First-principles data

compound, case, method, remark, result
"α-Al2O3(0001) slab with O exchanged for 2 F at a density of 5.1 per nm², starting from the clean surface", "recoil ejection of AlF from the surface, 7.644 eV recoil of AlF as a whole along the outward surface normal, 2 Al-O and 2 Al-F bonds to the surface, Al 1.15 Å below the highest atom, 1.37 nm² cell, 0 K, single trajectory, departing fragment = kicked atoms plus any ligands still attached, minus any atoms that broke away", r²SCAN molecular dynamics, "may be off, as the trajectory didn't conserve energy well", backward pull on the departing fragment at 9.29 fs 4.49 eV/Å; backward pull on the departing fragment at 21.17 fs 4.68 eV/Å; backward pull on the departing fragment at 35.74 fs 3.85 eV/Å; backward pull on the departing fragment at 63.8 fs 0.34 eV/Å; backward pull on the departing fragment at 102.75 fs -1.55 eV/Å; backward pull on the departing fragment at 141.75 fs 1.06 eV/Å
reconstructed m-HfO2(001) (initially bare) with 8.5 per nm² of O→2 F substitutions, "recoil ejection of HfF from the surface, 6.349 eV recoil of HfF as a whole along the outward surface normal, 1 Hf-O and 5 Hf-F bonds to the surface, Hf 1.57 Å below the highest atom, 1.06 nm² cell, 0 K, single trajectory, departing fragment = kicked atoms plus any ligands still attached, minus any atoms that broke away", r²SCAN molecular dynamics, "may be off, as the trajectory didn't conserve energy well", backward pull on the departing fragment at 23.04 fs 3.46 eV/Å; backward pull on the departing fragment at 47.04 fs 3.39 eV/Å; backward pull on the departing fragment at 77.04 fs 2.13 eV/Å; backward pull on the departing fragment at 116.04 fs 1.13 eV/Å; backward pull on the departing fragment at 167.04 fs -0.04 eV/Å; backward pull on the departing fragment at 229.57 fs -0.23 eV/Å
reconstructed NH2- and NH-terminated amorphous Si3N4 surface with 0.9 HCl/nm² added, "recoil ejection of SiCl from the surface, single trajectory, 31.97 eV kick to the whole SiCl group along the outward normal (3 Si-N surface bonds, Si 2.31 Å below the topmost atom), 1.16 nm² cell at 0 K, fragment taken as the kicked atoms with the ligands they carried, less any lost on the way", r²SCAN molecular dynamics, a learned potential made the glass, backward pull on the departing fragment at 44.96 fs 2.22 eV/Å; backward pull on the departing fragment at 52.57 fs 1.56 eV/Å
H/Si(111) (initially one H atop each surface Si) with 3.5 × 10¹⁴ cm⁻² of added HF, "recoil ejection of F from the surface, kick along the outward normal to the F atom, which has 1 F-Si bond to the surface and lies 0.28 Å below the highest atom, 1.15 nm² cell at 0 K, one trajectory after a recoil of 4.66 eV, the departing fragment being the kicked atoms with any ligands that hung on them, less any that have broken away", r²SCAN molecular dynamics, "may be off, as the trajectory didn't conserve energy well", backward pull on the departing fragment at 435.51 fs -0.91 eV/Å
"initially bare Ge(100), with buckled dimers (p(2×2)), then modified (added O: 0.8 per nm²)", "recoil ejection of Ge from the surface, kick along the outward normal to the Ge atom, which has 2 Ge-Ge and 1 Ge-O bonds to the surface and lies 0.07 Å below the highest atom, 1.28 nm² cell at 0 K, one trajectory after a recoil of 6.258 eV, the departing fragment being the kicked atoms with any ligands that hung on them, less any that have broken away", r²SCAN molecular dynamics, -, backward pull on the departing fragment at 163.88 fs -4.32 eV/Å; backward pull on the departing fragment at 208.88 fs 0.86 eV/Å
Cl-modified Al(110) (8.9 Cl nm⁻² added to the bare surface), "recoil ejection of AlCl2 from the surface, single trajectory, 3.123 eV kick to the whole AlCl2 group along the outward normal (2 Al-Cl surface bonds, Al 1.66 Å below the topmost atom), 0.90 nm² cell at 0 K, fragment taken as the kicked atoms with the ligands they carried, less any lost on the way", r²SCAN molecular dynamics, "may be off, as the trajectory didn't conserve energy well", backward pull on the departing fragment at 251.86 fs 0.98 eV/Å; backward pull on the departing fragment at 318.06 fs 1.01 eV/Å; backward pull on the departing fragment at 582.97 fs 0.22 eV/Å